manganese lead bismuth oxide (Mn2Pb5BiO10) (I4/mmm) was studied in DFT-r2SCAN, where its magnetic moment per atom equals 0.4 μB/atom.